Calculations on Sc2S2Te in Immm (-1.5% biaxial strain in the (001) plane) with r2SCAN meta-GGA yield a harmonic mean of the directional hole effective masses of 0.281 mₑ, an E_strain of 5.259 meV/atom and a half-trace of the in-plane stress tensor (compression negative) of -2.169 GPa.
With DFT (PBEsol), we obtain for CdZn4S3Se2 in I-4m2 a θD from elastic constants of 286.2 K.
Calculations on LiGaCl4 (lithium gallium chloride) in I-4 with WC yield a bulk modulus B of 6 GPa.
With r2SCAN meta-GGA, we obtain for HfZnGa in P63/mmc a computed electronic band gap of 0.00 eV.
Calculations on Zr3S (zirconium sulfide) in P6322 with r2SCAN meta-GGA yield a formation energy of -0.87 eV/atom.
Calculations on Sb2O2Se in Immm with MACE-MPA-0 (machine-learned potential) yield a frequency of the lowest Γ-point optical mode (negative values denote imaginary frequencies) of -141.2 cm-1.
With HISS, we obtain for Ag3Al5 intermetallic in Cm a cell volume per atom of 16.5 Å^3/atom.
With N12, we obtain for C4H8N3O4As in P1 (at 2 GPa) a harmonic mean of the directional hole effective masses of 4.635 mₑ.
Calculations on Y4Ir3Au intermetallic in P4/mmm (6 GPa) with rSCAN (remark: doubtful) yield a density of states N(E) averaged over approximately EF ± 0.2 eV of 0.369 states/eV per atom.
With r2SCAN meta-GGA, we obtain for MnW5 intermetallic in Cmmm (alternating spin-up and spin-down (110) planes) a density of states N(E) averaged over approximately EF ± 0.4 eV of 0.664 states/eV per atom and a maximum local spin moment of 2.587 μB.
Calculations on PbHgS2 (lead mercury sulfide) in P3m1 with DFT (PBEsol) yield a cell volume per atom of 29.6 Å^3/atom.
With AM05, we obtain for BaRh3Pb2 in P6/mmm a density of states N(E) averaged over approximately EF ± 0.2 eV of 0.442 states/eV per atom.
With MS1, we obtain for Al4Ga2N5P in P3m1 a cell volume per atom of 12.1 Å^3/atom.
With r2SCAN+rVV10, we obtain for rhombohedral graphite (C) (8 GPa) a volumetric change of -11.00 %.
With LAK, we obtain for C4H7BrINO2 in Cc (remark: doubtful: it includes the strain energy of another functional's geometry) a formation energy of -0.43 eV/atom.
With r2SCAN meta-GGA, we obtain for Mn2NiIn3 in P4/mmm (+3% biaxial strain in the (110) plane) a density of states N(E) averaged over approximately EF ± 0.2 eV of 0.524 states/eV per atom, a spin polarization P close to the Fermi level of -39.56 % and a maximum local spin moment of 3.627 μB.
With DD-PBE0+SOC, we obtain for C18H12IN3O3 in P-1 a computed electronic band gap of 4.12 eV.
Calculations on Ti3Nb3Pt2 intermetallic in R32 with DFT-LDA yield a cell volume per atom of 15.7 Å^3/atom.
Calculations on BaCu2P2 (barium copper phosphide) in P4/nmm (under biaxial strain of -1.5% in the (001) plane) with MACE-MPA-0 (machine-learned potential) yield a cell volume per atom of 18.3 Å^3/atom.
Calculations on BeCd4Te5 in I-4 with DFT (PBEsol) yield a bulk modulus B of 45 GPa.
With DFT (PBEsol), we obtain for Mg2RuH6 in Fm-3m (at 12 GPa) a cell volume per atom of 7.0 Å^3/atom.
With mBEEF, we obtain for Ni3Au4 intermetallic in I4/mmm (ferromagnetic) a density of states N(E) averaged over approximately EF ± 0.4 eV of 0.698 states/eV per atom, a spin polarization P close to the Fermi level of -59.45 % and a maximum local spin moment of 0.726 μB.
Calculations on C2F6Se in P21/m (in the unit cell of C2F6S) with HSE06+D3(BJ) yield a computed electronic band gap of 1.98 eV.
Calculations on MgPb3SnSe5 (magnesium lead tin selenide) in R3m with MACE-MPA-0 (machine-learned potential) yield a single-crystal elastic constant C44 of 32.46 GPa, a Poisson's ratio (Hill) of 0.305, a longitudinal sound velocity vl (polycrystalline) of 3.296 km/s, a transverse elastic wave velocity in the polycrystal of 1.745 km/s and a θD from elastic constants of 191.8 K.